Formula	Space group	System	Functional	Remark	Result
Rb2NaRhCl6	P-3m1	(10-10) surface, 12.0 Å film	LDA	-	electron affinity 3.65 eV
CuGa₂AsSe₂	Cmc2₁	(010) surface plane, thickness t = 10.3 Å	HSEsol	-	ionization energy 5.45 eV
Hf2Zr2TaSe10	P-3m1	-	HISS	-	density of states within about 0.4 eV of the Fermi level 0.178 states/eV per atom
Ti3Cu2	I4/mmm	-	EAM (force field)	-	shear modulus (Hill average) 34.46 GPa; Young's modulus (Hill average) 93.34 GPa; elastic constant C11 116.1 GPa; elastic constant C12 99.27 GPa; elastic constant C13 101.1 GPa; elastic constant C33 129.5 GPa
Ta₂Pt	I4/mmm	(110) surface plane, thickness t = 9.9 Å	PBEsol	-	surface energy 3.00 J/m2
Sc₂SiSe	Cmcm	(001) surface plane, thickness t = 3.7 Å	HSE06	doubtful: it includes the strain energy of another functional's geometry	surface energy 1.25 J/m2
LaZr₂CrN₄	P2₁/m	P_N center (next to 1 Cr), 1 in every 16 substituted	PBEsol	-	density of states within about 0.4 eV of the Fermi level 0.477 states/eV per atom; spin polarisation near the Fermi level 0.69 %; net spin moment of the cell 0.738 μB; largest spin moment on one atom 0.548 μB
CdZnSeTe	I212121	Sb substituting for Zn, 1 in 8	r2SCAN	-	substitution energy 3.00 eV